Calculated properties

compound & symmetry & system & theory & remark & volume change [%] \\
\hline
TiP$_2$O$_6$F$_2$ & P-3, trigonal & at 0.5 GPa & HSE06+D3 & - & -2.141 \\
CrWO$_6$ & P4/nmm, tetragonal & at 10 GPa & r²SCAN & - & -10.71 \\
AlGaFe & I4mm, tetragonal & at 2 GPa & HSE & - & -1.176 \\
crystalline borazine (BNH$_2$) & - & at 1.5 GPa & r²SCAN+D3(BJ) & - & -10.20 \\
ZrSn$_2$S$_4$Te$_2$ & P-3m1, trigonal & at 6 GPa & r²SCAN+rVV10 & - & -12.34 \\
NaF5 & I41/amd & at 20 GPa & r²SCAN & - & -24.21 \\
Ti5WRu4 & P4/mmm & at 8 GPa & r²SCAN & - & -3.287 \\
TaZrScO$_6$ & P4$_2$nm, tetragonal & at 5 GPa & r²SCAN & - & -2.223 \\
Ni7Cu2 & P-31m & at 8 GPa & GGA-PBEsol & - & -3.371 \\
Ru$_3$NbTa$_2$ & P4/mmm, tetragonal & at 20 GPa & r²SCAN & - & -6.862 \\
In$_2$Au$_2$Sb & P3m1, trigonal & at 3 GPa & r²SCAN & - & -4.064 \\
Bi3S3O2 & I4/mmm & at 3 GPa & HSE06+D3 & - & -3.841 \\
FeRu$_2$Ti$_3$ & P4/mmm, tetragonal & at 12 GPa & r²SCAN & - & -4.794 \\
Zn3S2Se & P63mc & at 6 GPa & GGA-PBEsol & - & -6.808 \\
Nb$_4$TaN$_5$ & R-3m, rhombohedral & at 1.5 GPa & r²SCAN & - & -0.461 \\
monoclinic benzene (C$_6$H$_6$) & P2$_1$/c, monoclinic & at 1.5 GPa & HSE06+D3 & doubtful: two programs disagree under rVV10 & -11.18 \\
CIN & R3m, rhombohedral & at 1 GPa & HSE06+D3 & - & -12.61 \\
NiLiNa$_2$H$_6$ & Fm-3m, cubic & at 3 GPa & r²SCAN & doubtful & -5.585 \\
Ga$_3$InBAs$_5$ & R3m, rhombohedral & at 2 GPa & r²SCAN & - & -2.523 \\
mitrofanovite Pt$_3$Te$_4$ & R-3m, rhombohedral & at 0.5 GPa & r²SCAN & - & -1.174 \\
NiRbO$_6$I & P312, trigonal & at 1.5 GPa & HSE & - & -2.684 \\